Computed values

D019 Fe3Ga, -3% biaxial strain parallel to (0001) by DFT (r2SCAN) (remark: doubtful: the average over energy may be far from the value at the Fermi level itself, and can even change the other way) → near-Fermi-level density of states (DOS, window half-width ≈ 0.2 eV) 0.438 states/eV per atom
monoclinic FePt2Ni4 (C2/m) by hybrid DFT (HSE06) → near-Fermi-level density of states (DOS, window half-width ≈ 0.2 eV) 0.353 states/eV per atom, spin polarisation of the electronic states near the Fermi level -36.94 %, largest local magnetic moment (spin contribution) 3.431 Bohr magnetons
orthorhombic Fe3GaN (Cmcm), +1.5% biaxial strain parallel to (001) by DFT (r2SCAN) → near-Fermi-level density of states (DOS, window half-width ≈ 0.2 eV) 0.719 states/eV per atom, spin polarisation of the electronic states near the Fermi level -34.58 %, largest local magnetic moment (spin contribution) 2.406 Bohr magnetons, elastic strain energy 3.092 meV per atom, mean in-plane stress σ_∥ (positive = tensile) 2.882 GPa
HfZrLiCuSn4 (Pmm2) by DFT (r2SCAN) → near-Fermi-level density of states (DOS, window half-width ≈ 0.2 eV) 0.453 states/eV per atom
tetragonal BaPt2B2 (I4/mmm) by HSEsol → near-Fermi-level density of states (DOS, window half-width ≈ 0.2 eV) 0.195 states/eV per atom
monoclinic Na3SbTe4 (C2/m), in the unit cell of Ag3SbTe4 by r2SCAN-L → near-Fermi-level density of states (DOS, window half-width ≈ 0.2 eV) 0.854 states/eV per atom
rhombohedral In4NPSb2 (R3m), -1.5% biaxial strain parallel to (0001) by DFT-LDA → near-Fermi-level density of states (DOS, window half-width ≈ 0.2 eV) 0.182 states/eV per atom, elastic strain energy 3.846 meV per atom, mean in-plane stress σ_∥ (positive = tensile) -1.518 GPa
rhombohedral Pt3CuGe6 (R-3m), uniaxial [0001] strain of +3%, laterally clamped by optB88-vdW → near-Fermi-level density of states (DOS, window half-width ≈ 0.2 eV) 0.364 states/eV per atom